Crystal & Case & Functional & Remark & ¹¹⁵In NQCC (C_Q) [MHz] \\
\hline
InGaZnO$_{4}$ in a low-density amorphous state at 5.24 g/cm³ & In atom (bonded to 6 O at 2.14 to 2.30 Å), sample 2, generated by quenching, no defect introduced & r²SCAN with semicore states & such values missed their lab check, which had only other elements; a learned potential made the glass & 61 \\